Q: What does DFT (r2SCAN) give for Cu3Au8Al2 (Cmmm)?
A: The interband ε2 (0.5 eV) is 104, the interband ε2 (0.75 eV) is 46, the interband ε2 (1 eV) is 33, the interband ε2 (1.25 eV) is 18, the interband ε2 (1.5 eV) is 9.7 and the interband ε2 (2 eV) is 5.3.

Task: estimate the r²SCAN+U result for Br2F5K3V2 (I4/mmm).
Answer: nearest neighbours (V–F) 2.05 Å, nearest neighbours (V–Br) 2.66 Å and nearest neighbours (K–F) 2.89 Å

Q: What does DFT (r2SCAN) give for Ba4Os6O18Cl (I23)?
A: The volume is 14.3 Å³/atom.

Task: estimate the DFT (r2SCAN) result for fluorite-type lutetium dihydride.
Answer: bulk modulus 97 GPa

Task: estimate the r²SCAN+rVV10 result for Al2As6Ba5 (Pbam).
Answer: elastic constant (C44) 26.5 GPa, elastic constant (C55) 27.3 GPa and elastic constant (C66) 25.2 GPa

Q: What does DFT (r2SCAN) give for Pd3S4V (P-43m)?
A: The interband ε2 (0.5 eV) is 23, the interband ε2 (0.75 eV) is 6.7, the interband ε2 (1 eV) is 7.5, the interband ε2 (1.25 eV) is 5.2, the interband ε2 (1.5 eV) is 6.2 and the interband ε2 (2 eV) is 7.6.

Task: estimate the r²SCAN+U shifted to the HSE06 gap result for B2CrO6Zn (R-3).
Answer: refractive index at 589 nm (across c) 3.27 and refractive index at 589 nm (along c) 2.99

Q: What does r²SCAN shifted to the HSE06 gap give for O6PmRhTe (P-31c) (remark: 4f levels left out)?
A: The onset of direct absorption at 1 per μm is 4.18 eV, the calculated onset above band gap is 0.14 eV, the onset of direct absorption at 10 per μm is 4.40 eV, the direct absorption at 589 nm is 0.00 per μm and the efficiency of an ideal solar cell 0.5 μm thick by direct absorption is 0.0 %.